formula & space group & case & method & remark & result \\
\hline
YAG (Y3Al5O12) & Ia-3d & Cu on Y's site & hybrid DFT (HSE06) & - & zero-phonon energy for hole capture at a centre of charge -2 3.99 eV; E$_{rel}$ (h⁺ capture at q = -2) 1.38 eV; ⟨ħω⟩ (h⁺ capture, initial q = -2) 59 meV; lower bound on the electron–phonon coupling strength (Huang–Rhys S) for hole capture at defect charge -2 23.4; crossing-point barrier for nonradiative multiphonon hole capture by the center in charge state -2 1.24 eV; luminescence peak if a centre of charge -2 captures a hole radiatively 2.61 eV \\
Ti$_5$CuSb$_3$ (titanium copper antimonide) & P6$_3$/mcm & Cu_Sb–Sb_Cu double antisite, charge: 0 & DFT (r2SCAN) & - & antisite pair formation energy (nearby sites) 1.49 eV \\
TeSeO$_4$ & Cc & Cl dopant on an O site (Cl$_{O}$), site 4a at 0.5 0.25 0.82 & r2SCAN with HSE06 band edges & - & (+1/−1) thermodynamic transition level above the valence band edge 2.22 eV; (+1/−1) thermodynamic transition level below the conduction band edge 1.97 eV \\
Ca-Pd-In compound CaPdIn & Pnma & Mn in dilute solid solution & DFT (r2SCAN) & it replaces In; with a chemical potential of -0.78 eV for the replaced atom & solution energy relative to the elemental solute 0.30 eV \\